Simulation summary

| crystal | space group | theory | remark | computed band gap [eV] |
|---|---|---|---|---|
| Al3 Ba1 Cu2 | P6/mmm | BLYP | - | 0.00 |
| Pb2 Se2 Sn1 Te1 | Immm | HSE12s | doubtful: the gap is so narrow that the bands may be crossed or inverted | 0.09 |
| MgB2S4 | I4/m | HSE06 | - | 3.17 |
| Ba2 O6 Sr1 Zn3 | C2 | HSE06 | - | 3.91 |